With r²SCAN, we obtain for strontium thiogallate (SrGa2S4) (Cccm) a net spin moment of 0.0 μB/atom. Calculations on MgTeO4 (P21/c) with HSE06 yield a net spin moment of 0.0 μB/atom. With HSE06, we obtain for rhodium(III) oxide (Rh2O3) (R-3c) a net spin moment of 0.0 μB/atom. With r²SCAN, we obtain for Hf3ZrN4 (P63/mmc) a net spin moment of 0.0 μB/atom. With r2SCAN+rVV10, we obtain for Cd3 S2 Te1 (Fdd2) a net spin moment of 0.0 μB/atom. Calculations on YP5O14 (Pnma) with r²SCAN yield a net spin moment of 0.0 μB/atom. Calculations on Be2 P4 Si1 Sn1 (I-4) with HSE06 yield a net spin moment of 0.0 μB/atom. With r²SCAN, we obtain for Hg1 In4 Na1 (Cmmm) a net spin moment of 0.0 μB/atom.